MACE-MPA-0 (machine-learned potential) run on In3Cu3Sn2 [Pmm2] (remark: without LO-TO splitting) finished: ω_max(Γ) = 181 cm-1
r2SCAN run on WMn2Sn [Fm-3m] finished: average band velocity magnitude at E_F = 3.066 10⁵ m/s
r2SCAN run on SnSi5Ge5C [Pm] finished: calculated energy band gap = 0.00 eV
PBEsol run on HgZnSTe [P3m1], at 6 gigapascals finished: wavenumber of the lowest-lying optical phonon at the Brillouin zone centre (negative if imaginary) = -39.03 cm-1
PET-MAD-S 1.6 (machine-learned potential) run on TaNbC2 [P3m1] finished: second-order elastic constant C44 = 188.1 GPa, Poisson's ratio (Hill) = 0.268, polycrystalline longitudinal sound velocity = 6.120 km s⁻¹, polycrystalline shear wave velocity = 3.447 km s⁻¹, θ_D from elastic constants = 509.9 K
RPBE run on Ti2NbVO8 [Cmm2], at 12 gigapascals finished: net spin moment = 0.16 μB per atom
PBEsol run on TaNb3O8 [Cmmm], shear strain of +3.6% between the [010] and [100] directions (remark: doubtful: this method may have relaxed the cell to another structure than the given one) finished: density of states N(E) averaged over approximately E_F ± 0.4 eV = 0.461 states/eV per atom
LDA run on anatase TiO2 [I41/amd], +1% biaxial strain in the (001) plane finished: E_strained − E_unstrained = 1.973 meV atom⁻¹, half-trace of the in-plane stress tensor (compression negative) = 3.063 GPa